First-principles data

1. LaNiSiH (P-6m2, hexagonal): r2SCAN crystallographic density Dx 6.14 g/cm³, E_compound − E_competing phases 183 meV per atom, E_coh per atom 4.49 eV/atom, DOS at the Fermi level 0.61 per eV per atom
2. double perovskite Sr2LuBiO6: r2SCAN crystallographic density Dx 7.50 g/cm³, E_compound − E_competing phases -55 meV per atom, E_coh per atom 5.40 eV/atom
3. LiZr2TcIn2 (P4/mmm, tetragonal): PBEsol crystallographic density Dx 7.52 g/cm³, DOS at the Fermi level 0.63 per eV per atom
4. Sn9P8S (I4/mmm, tetragonal): PBEsol crystallographic density Dx 5.88 g/cm³, DOS at the Fermi level 0.40 per eV per atom